Calculated properties

Within r2SCAN ΔSCF on r2SCAN+rVV10 geometries, a surface Ir atom (bonded to 9 Ir, and to Cl of the adsorbate; level with the adsorbate-free surface's top heavy atom; one of 3 alike) beside the adsorbed product of the step MoO2Cl2 → MoO2Cl* + Cl* on clean (111) surface of iridium (at a coverage of 0.98/nm²) (remark: its lab check passed, but had no case like this; the product may have lower forms) is found to have an EB(Ir 4f7/2) (EF = 0, calibrated to one experimental line) of 60.45 eV, an EB(Ir 4f7/2) − EB(substrate Ir 4f7/2) of -0.36 eV, an Ir 4f7/2 XPS shift due to initial-state effects, measured from the substrate's own peak of -0.36 eV and an Ir 4f7/2 XPS shift due to final-state effects, measured from the substrate's own peak of 0.00 eV.